First-principles data

G0W0@ωB97X-D3(BJ)//ωB97X-D3(BJ) predicts that gaseous CuCl(NH2) (name: amidochlorocopper) (remark: not checked against measurements) has a binding energy of the occupied level numbered 7 from the HOMO, degenerate sets counted once of 11.7 eV, a binding energy of the occupied level numbered 8 from the HOMO, degenerate sets counted once of 11.9 eV, a binding energy of the occupied level numbered 9 from the HOMO, degenerate sets counted once of 11.9 eV, a binding energy of the occupied level numbered 10 from the HOMO, degenerate sets counted once of 12.1 eV, a binding energy of the occupied level numbered 11 from the HOMO, degenerate sets counted once of 12.2 eV and a binding energy of the occupied level numbered 12 from the HOMO, degenerate sets counted once of 12.3 eV. G0W0@ωB97X-D3(BJ)//ωB97X-D3(BJ) gives gaseous MoHCl2 (name: dichlorohydridomolybdenum) (remark: not checked against measurements) a binding energy of the occupied level numbered 7 from the HOMO, degenerate sets counted once of 12.6 eV, a binding energy of the occupied level numbered 8 from the HOMO, degenerate sets counted once of 12.6 eV, a binding energy of the occupied level numbered 9 from the HOMO, degenerate sets counted once of 13.1 eV, a binding energy of the occupied level numbered 10 from the HOMO, degenerate sets counted once of 13.4 eV, a binding energy of the occupied level numbered 11 from the HOMO, degenerate sets counted once of 13.7 eV and a binding energy of the occupied level numbered 12 from the HOMO, degenerate sets counted once of 14.0 eV. G0W0@ωB97X-D3(BJ)//ωB97X-D3(BJ) predicts that gaseous SiH3(iPr-amd) (name: (N,N'-diisopropylacetamidinato)silane) has a binding energy of the occupied level numbered 7 from the HOMO, degenerate sets counted once of 12.7 eV, a binding energy of the occupied level numbered 8 from the HOMO, degenerate sets counted once of 12.9 eV, a binding energy of the occupied level numbered 9 from the HOMO, degenerate sets counted once of 13.1 eV, a binding energy of the occupied level numbered 10 from the HOMO, degenerate sets counted once of 13.6 eV, a binding energy of the occupied level numbered 11 from the HOMO, degenerate sets counted once of 13.7 eV and a binding energy of the occupied level numbered 12 from the HOMO, degenerate sets counted once of 14.0 eV. G0W0@ωB97X-D3(BJ)//ωB97X-D3(BJ) gives gaseous HfBr(NMe2) (name: bromo(dimethylamido)hafnium) (remark: not checked against measurements; the spin-orbit correction may lower a closed shell slightly too much) a binding energy of the occupied level numbered 7 from the HOMO, degenerate sets counted once of 13.7 eV, a binding energy of the occupied level numbered 8 from the HOMO, degenerate sets counted once of 14.5 eV, a binding energy of the occupied level numbered 9 from the HOMO, degenerate sets counted once of 15.7 eV, a binding energy of the occupied level numbered 10 from the HOMO, degenerate sets counted once of 16.2 eV, a binding energy of the occupied level numbered 11 from the HOMO, degenerate sets counted once of 20.5 eV and a binding energy of the occupied level numbered 12 from the HOMO, degenerate sets counted once of 23.1 eV. G0W0@ωB97X-D3(BJ)//ωB97X-D3(BJ) predicts that gaseous TiF4(thf) (name: tetrafluoro(tetrahydrofuran)titanium) (remark: not checked against measurements) has a binding energy of the occupied level numbered 7 from the HOMO, degenerate sets counted once of 14.9 eV, a binding energy of the occupied level numbered 8 from the HOMO, degenerate sets counted once of 15.1 eV, a binding energy of the occupied level numbered 9 from the HOMO, degenerate sets counted once of 15.3 eV, a binding energy of the occupied level numbered 10 from the HOMO, degenerate sets counted once of 15.5 eV, a binding energy of the occupied level numbered 11 from the HOMO, degenerate sets counted once of 15.9 eV and a binding energy of the occupied level numbered 12 from the HOMO, degenerate sets counted once of 15.9 eV. G0W0@ωB97X-D3(BJ)//ωB97X-D3(BJ) gives gaseous ScBr (name: scandium monobromide) (remark: not checked against measurements; a ground state's spin is unsure) a binding energy of the occupied level numbered 7 from the HOMO, degenerate sets counted once of 39.0 eV. G0W0@ωB97X-D3(BJ)//ωB97X-D3(BJ) predicts that gaseous TiCl3(NHtBu) (name: (tert-butylamido)trichlorotitanium) (remark: not checked against measurements) has a binding energy of the occupied level numbered 7 from the HOMO, degenerate sets counted once of 12.8 eV, a binding energy of the occupied level numbered 8 from the HOMO, degenerate sets counted once of 13.1 eV, a binding energy of the occupied level numbered 9 from the HOMO, degenerate sets counted once of 13.4 eV, a binding energy of the occupied level numbered 10 from the HOMO, degenerate sets counted once of 13.5 eV, a binding energy of the occupied level numbered 11 from the HOMO, degenerate sets counted once of 14.0 eV and a binding energy of the occupied level numbered 12 from the HOMO, degenerate sets counted once of 14.5 eV. G0W0@ωB97X-D3(BJ)//ωB97X-D3(BJ) gives gaseous WCl3Br2 (name: dibromotrichlorotungsten) (remark: not checked against measurements) a binding energy of the occupied level numbered 7 from the HOMO, degenerate sets counted once of 11.7 eV, a binding energy of the occupied level numbered 8 from the HOMO, degenerate sets counted once of 12.5 eV, a binding energy of the occupied level numbered 9 from the HOMO, degenerate sets counted once of 13.0 eV, a binding energy of the occupied level numbered 10 from the HOMO, degenerate sets counted once of 13.3 eV, a binding energy of the occupied level numbered 11 from the HOMO, degenerate sets counted once of 13.5 eV and a binding energy of the occupied level numbered 12 from the HOMO, degenerate sets counted once of 13.8 eV.